Calculated properties

Holes in K$_{2}$Au$_{2}$SnS$_{4}$ (P-1, triclinic) was studied in HSE06+SOC, where its maximum S²σ/τ at 300 K equals 4.4 ×10¹⁰ W/(m K² s), its maximum S²σ/τ at 600 K equals 8.2 ×10¹⁰ W/(m K² s) and its maximum S²σ/τ at 900 K equals 9.6 ×10¹⁰ W/(m K² s).

Within r²SCAN, Sr2YbTaO6 (P21/c) (at 300 K) is found to have a third- to second-order force ratio F$_{3}$/F$_{2}$ in percent at classical thermal displacements of 16, a % of heat-carrying phonon scattering from 4ph processes of 8 and a percentage of κ$_{lat}$ carried by phonon coherences of 13.

Cu2ZnSiTe2Se2 (C2) was studied in HSE06+SOC, where its largest principal value of the undoped σ/τ tensor at 600 K equals 2.1e-05 ×10¹⁸ per Ω m s, its largest principal value of the undoped σ/τ tensor at 900 K equals 0.0026 ×10¹⁸ per Ω m s, its σ/τ (no doping, second principal direction, T = 600 K) equals 2e-05 ×10¹⁸ per Ω m s, its σ/τ (no doping, second principal direction, T = 900 K) equals 0.0026 ×10¹⁸ per Ω m s, its smallest eigenvalue of the σ/τ tensor at zero doping and 600 K equals 1.8e-05 ×10¹⁸ per Ω m s and its smallest eigenvalue of the σ/τ tensor at zero doping and 900 K equals 0.0022 ×10¹⁸ per Ω m s.

Within r²SCAN+rVV10 and r²SCAN, Ca₃AsBr₃ (Pm3̄m) is found to have an α$_{e}$ of 1.80, a binding energy of the electron polaron of 52 meV, an electron polaron effective mass of 0.70 m₀, an α$_{h}$ of 1.78, an E$_{bind}$ of the hole polaron of 51 meV and a hole effective mass including the polaron correction of 0.73 m₀.

Within r²SCAN, hexagonal ZnSe is found to have an α$_{e}$ of 0.384, a binding energy of the electron polaron of 12 meV, an electron polaron effective mass of 0.14 m₀, an α$_{h}$ of 0.901, an E$_{bind}$ of the hole polaron of 28 meV and a hole effective mass including the polaron correction of 1.0 m₀.

La$_{3}$Y$_{13}$O$_{24}$ (C2, monoclinic) (at a temperature of 600 K) was studied in r²SCAN, where its κ$_{lat}$ equals 4.1 W/(m·K), its phonon thermal conductivity of the isotopically pure crystal equals 4.1 W/(m·K), its κ$_{lat}$ (grain size 100 nm) equals 2.9 W/(m·K), its lattice component of thermal diffusivity equals 1.6 mm²/s, its isochoric volumetric heat capacity equals 2.53 MJ/(m³ K) and its C$_{v}$-weighted anharmonic phonon linewidth as % of frequency equals 3.6.

SrY2S4 (Pnma) was studied in r²SCAN, where its Sr RMS displacement per axis at 0 K equals 0.045 Å, its Y RMS displacement per axis at 0 K equals 0.040 Å and its S RMS displacement per axis at 0 K equals 0.052 Å.

Within r²SCAN, six-layer hexagonal BaRuO$_{3}$ is found to have a Ba RMS displacement per axis at 298 K of 0.082 Å, a Ru RMS displacement per axis at 298 K of 0.056 Å and an O RMS displacement per axis at 298 K of 0.097 Å.